First-principles data

1. Bi2Sb2Se3Te3 in P-1, neutral Te-on-Bi antisite, 30-atom cell, from the pure elements: RPBE+D3 (remark: doubtful: it includes the strain energy of another functional's geometry) defect formation enthalpy ΔH_f 1.30 eV
2. Zr4CN3 in C2/m, (010) surface, 4.8 Å film: PBE (remark: doubtful: it includes the strain energy of another functional's geometry) surface energy per unit area 2.65 J m-2
3. wurtzite HgTe in P63mc, (10-10) surface, 12.0 Å film: PBEsol+D3 surface energy per unit area 0.35 J m-2
4. ordered FeGe₀.₅Si₀.₅ in Pmn2₁, no. 31, (010) slab, 11.0 Å thick film: PBEsol work function Φ 4.82 eV
5. ordered Sb₂S₂.₅Se₀.₅ in Cm, no. 8: revPBE+D3(BJ) calculated direct band gap 0.257 eV
6. Al₂AgCo in P4/mmm, no. 123, zinc on the aluminum site (Zn_Al), on 1 of 16 sublattice sites: r²SCAN cell length a 2.877 Å, unit-cell edge length c 6.653 Å, average bond length at the dopant site (4 nearest neighbors) 2.508 Å, volume change per atom -0.173 %
7. BaGa2As2 in P21/c: PBEsol minimum atomic pair distance r_min 2.514 Å
8. MoZrS₄ in Pmmn, no. 59, nanosheet, 1-layer: PBE+D3(BJ) formation energy -1.03 eV per atom